Simulation summary

With ωB97X-D3(BJ), we obtain for gaseous GaCl2(Me-amd)⁻ (doublet, rearranged, anion of: dichloro(N,N'-dimethylacetamidinato)gallium) a shortest Ga–Cl distance of 2.264 Å and a shortest Ga–N distance of 1.950 Å.
Calculations on NH3 adsorbed on fluorinated rutile SnO2(110), with 4.7 terminal F and 4.7 bridging F per nm² (coverage 0.78 per nm², intact) with RPBE-D3//r²SCAN+rVV10 (remark: not checked against measurements; depends on the slab's thickness) yield an adsorption energy, negative when adsorption is favourable of -0.89 eV.
Calculations on wurtzite GaN with Mg on 8.33% of the cation sites and Sn on 8.33% of the cation sites (stress-free, one quasi-random Ga40Mg4Sn4N48 cell) with r²SCAN (remark: the same calculation in r2SCAN+rVV10 missed its lab check) yield an electronic dielectric constant in the basal plane of 5.54 and an ε∞ (E ∥ c) of 5.74.
With HSE06 ΔSCF on r²SCAN+rVV10 geometries, we obtain for a C atom (in C3H9Si; bonded to 3 H and Si; one of 3 alike) of reacted SiMe3Cl (split into C3H9Si (on O) and Cl (on Hf)) on hydroxylated m-HfO2(001) at a bridging OH coverage of 7.6 nm⁻² (0.95 nm⁻² coverage) (remark: its lab check passed, but had no case like this; other products may be lower) a BE(C 1s) relative to E_vac of the surface prior to adsorption (single-line experimental calibration) of 288.90 eV.
With PBE0-D3(BJ), we obtain for the gas-phase reaction SiH(NMe2)3 → SiH(NMe2)2 + NMe2 (remark: not checked against measurements) a bond dissociation enthalpy (BDE) at 298 K of 381.2 kJ mol⁻¹ and a reaction entropy ΔS_r (298 K, 1 bar) of 208 J/(mol K).
With GGA-PBEsol, we obtain for a 6-atom W cluster on θ-TaN(0001), with a full layer of NH in the places of the next N (unreacted with the surface) (remark: the same calculation in r2SCAN+rVV10 missed its lab check; a larger cell may hold a lower, longer shape; rests on an intact structure that is metastable against reacting with the surface; an idealized termination) an energy of the heaped or upright form less the flat-lying form of -5.63 eV.
Calculations on B on C's site next to a vacancy of C in 4H-SiC (P63mc) (4H polytype, charge 0, spin 1/2, on the quasi-cubic site of C and the quasi-cubic site of C, about C1 symmetry, nucleus: Si with 3 C at 1.85 to 1.91 Å, with the most spin) with DD-PBE0 on HSE06 geometries yield a local spin population from Voronoi analysis of 0.203 electrons.
With RPBE on r²SCAN+rVV10 geometries, we obtain for one Ru adatom on free-standing monolayer h-BN with a tetravacancy (one N and its three neighbours removed) whose 6 rim atoms each hold one H (remark: the same calculation in r2SCAN+rVV10 missed its lab check; a lower state that displaces an atom of the sheet isn't counted) a −ΔE_ads at the most stable site, relative to the free atom of 0.40 eV and a ΔE_min (ref. adatom on pristine sheet) of -0.06 eV.
Calculations on the fcc Cu(111) / about 10 Å of melt-quenched Ti2ON / fcc Cu(111) junction (the lowest in energy of 3 small samples, listed from the bottom up, close-packed rows parallel, the two leads aligned) with r²SCAN + Landauer transport (remark: this method missed its lab check on sharp joins of pure metals; a learned potential made the glass) yield an area-normalized resistance of 4.04 fΩ m², an average electron reflection coefficient of 81.8 % and a Landauer–Büttiker conductance per unit area of 0.2025 ×10¹⁵ S/m².
With r²SCAN, we obtain for a Zn atom (bonded to 4 O; 3.89 Å from the defect) at interstitial H (charge +1; as a hydroxyl; nearest metals Zn at 2.7 Å, In at 2.7 Å, In at 2.9 Å, Zn at 3.0 Å and In at 3.2 Å) in amorphous InZnO_x (In/Zn = 2/1) (remark: not checked against measurements; a learned potential made the glass; without the cell's charged background, about 0.2 eV higher per unit of positive charge; with the core hole its sign may differ) an initial-state ΔBE(Zn 1s) vs. the Zn mean in the defect-free film of -0.28 eV and an initial-state Zn 1s core-level shift (CLS) from the same atom's binding energy in the pristine structure of -0.01 eV.
With PBE0-D3(BJ)/SMD//B3LYP-D4, we obtain for the aqueous cleavage of the Sn-O bond of Sn(OH)3-OIn(OH)2(H2O) (a cluster model of an oxide of In, Ga, Zn or Sn, such as IGZO or ITO) by HF2⁻ (3 further explicit waters, etchant at 1 mol/L, a path on which the metal first binds the new group) (remark: this method missed its lab check; includes the metal's uptake of water; the metal may hold too few waters; forms with a further bridge, which can be much lower, were left out) a Gibbs free energy change from the separated reactants to the product complex at 25 °C of -91.5 kJ mol⁻¹.
Calculations on an H atom (neighbours Zn at 1.97 Å (which has 4 O); nearest O at 2.06 and 2.45 Å) with the most spin in its sphere at interstitial H (charge 0; as H on metal; nearest metals Zn at 2.0 Å, Ga at 2.5 Å, Zn at 2.6 Å, Ga at 2.8 Å and Ga at 3.2 Å) in amorphous InGaZnO4 with HSE06 on r²SCAN geometries (remark: a learned potential made the glass; the structure isn't a minimum in HSE06; this form is never the stable one in HSE06) yield a N_s↑ − N_s↓ in the atom's PAW sphere of 0.301 electrons.
With r²SCAN, we obtain for Co substituting for Si at the coincidence interface of Si-terminated CoSi2(111) with N-terminated wurtzite AlN(000-1) (substituting on the most compressed Si site, one antisite atom per 1.10 nm², matched at 9:13 surface cells, rotated by 13.9°, AlN strained by 0.7% and 0.7%) (remark: not checked against measurements; an idealized interface, with no sites tried inside the AlN) a ΔE_seg from a substitutional site in bulk CoSi2 (negative = attractive) of 0.32 eV.
With r²SCAN-D4//ωB97X-D3(BJ), we obtain for the dissociative attachment of a free electron to N2O (gas phase, products NO⁻ and N) (parent molecule: nitrous oxide) (remark: not checked against measurements) a minimum energy thermochemically required for the reaction at 0 K of 4.84 eV.
With transition-state theory on rev-vdW-DF2//r²SCAN+rVV10, we obtain for trihydrido(trimethylamine)aluminium adsorbed on clean Cu(111) (surface cell area 0.88 nm², p = 10 Pa) (remark: this method missed its lab check on desorption) a lg θ_eq for molecular adsorption at 250 °C, with no reactions considered of -0.1.
Calculations on the reaction MoO2(CH3)I* → MoO2I* + CH3* on Mo(110) with harmonic transition-state theory on optB88-vdW//rev-vdW-DF2 (remark: the same calculation in rev-vdW-DF2 missed its lab check on barriers; the barrier may be too low, as DFT didn't follow the whole path) yield a log10 k_f(200 °C) in s⁻¹ of 10.0, a log10 k_f(300 °C) in s⁻¹ of 10.5 and a log10 k_f(400 °C) in s⁻¹ of 10.9.
With HSE06, we obtain for an oxygen–hafnium divacancy (Vac_O–Vac_Hf) in HZO (Pc) (polar orthorhombic phase, Hf and Zr in alternate (001) planes, charge -3, spin 1/2, on the O site with 2 Hf and 1 Zr at a mean 2.11 Å, about C1 symmetry, nucleus: O with 2 Hf at 2.05 to 2.25 Å and 2 Zr at 2.15 to 2.27 Å, 5.44 Å from the atom with the most spin) an oxygen-17 hyperfine interaction tensor eigenvalue closest to zero of -10.4 MHz, a ¹⁷O HFC principal value A_ii (second largest in magnitude) of -10.5 MHz, a principal component of A(¹⁷O) with the largest absolute value of -14.9 MHz and a core-polarisation term of the isotropic ¹⁷O HFCC of 0.93 MHz.
Calculations on HfCo2Si2 (I4/mmm) ((100) surface orientation, in-plane transport direction orthogonal to [010], no grain boundaries, purely diffuse surface scattering) with r²SCAN + a Boltzmann size-effect model (remark: not checked against measurements; its bulk resistivity comes from a calculation that missed its lab check) yield a ρ_film (5 nm, 295 K) of 14.1 μΩ-cm, a ρ_film (10 nm, 295 K) of 10.9 μΩ-cm and a ρ_film (20 nm, 295 K) of 9.13 μΩ-cm.
With RPBE + Boltzmann transport, we obtain for L12 VRh3 (remark: the same calculation in r2SCAN missed its lab check) a phonon-limited electrical resistivity at 295 K of 12.0 μΩ-cm, a phonon-limited electrical resistivity at 373 K of 15.4 μΩ-cm and a phonon-limited electrical resistivity at 673 K of 28.4 μΩ-cm.
With r²SCAN with HSE06 band edges + a polaron self-interaction correction, we obtain for an Y-for-In substitution in InAl7N8 (Cm) (alloy with an ordered atomic arrangement) (remark: such peaks were too low in GaN) a peak emission energy E_em for electron capture at charge +1 (if radiative) of 3.30 eV.
With r²SCAN+rVV10, we obtain for the reaction O-H* + Hf(OtBu)4 → O-Hf(OtBu)3* + tBuOH (first ligand exchange) on hydroxylated alpha-Al2O3 (0001) surface with 15.3 bridging OH groups per square nanometre (in-plane supercell area 1.37 nm²) (remark: crowded by its periodic images) a transition-state interatomic distance of the H–O bond made in the reaction of 2.06 Å, a transition-state interatomic distance of the Hf–O bond made in the reaction of 2.07 Å, a d(O–H) at the TS (bond cleaved) of 0.97 Å, a d(Hf–O) at the TS (bond cleaved) of 2.00 Å and a lower bound on the imaginary frequency of the transition state of 962 cm⁻¹.
Calculations on an O atom (bonded to 3 In and 1 Ga; 2.45 Å from the defect) at interstitial H (charge +1; as a hydroxyl; nearest metals Zn at 2.5 Å, Ga at 2.5 Å, In at 2.6 Å, Ga at 2.7 Å and In at 2.8 Å) in amorphous phase of In-Ga-Zn-O with 2:1:1 cation stoichiometry with r²SCAN (remark: not checked against measurements; a learned potential made the glass; without the cell's charged background, about 0.2 eV higher per unit of positive charge; with the core hole its sign may differ) yield an initial-state ΔBE(O 1s) vs. the O mean in the defect-free film of -0.39 eV and an initial-state O 1s core-level shift (CLS) from the same atom's binding energy in the pristine structure of -0.08 eV.
With harmonic transition-state theory on rev-vdW-DF2, we obtain for the dissociation step AlH3(N(CH3)3)(ad) → AlH3(ad) + N(CH3)3(ad) on the Ni(111) slab (remark: this method missed its lab check on barriers; it probably has a faster way to split; no saddle, and the path may rise further) a log10 k_f(200 °C) in s⁻¹ of -2.1, a log10 k_f(300 °C) in s⁻¹ of 0.6, a log10 k_f(400 °C) in s⁻¹ of 2.6, a log10 k_b (s⁻¹ per site, unit coverages) at 300 °C of 6.9 and a log₁₀ of the surface reaction probability per collision from the gas phase at 300 °C of 0.0.
With RPBE//r²SCAN+rVV10, we obtain for the etch step Cl2(g) → 2 Cl (each on 3 Co) (Cl2 breaking its Cl-Cl bond) on bare Co(0001) (0.84 nm² cell) (remark: not checked against measurements) a reaction energy from the separated reactants to the product of -3.69 eV.